Computed values

According to r²SCAN, Gd3(BO3)S3 (P-1) (remark: the magnetic order is undecided) has a largest site-resolved magnetic moment of 6.92 μ_B, a net magnetization of 0.00 T and an energy by which FM order is favored over the best competing order of -2 meV per magnetic atom.
According to r²SCAN, Ca4Mo3O10 (#139) has a largest site-resolved magnetic moment of 0.76 μ_B, a net magnetization of 0.00 T and an unsigned degree of spin polarisation at E_F of 0.00 %.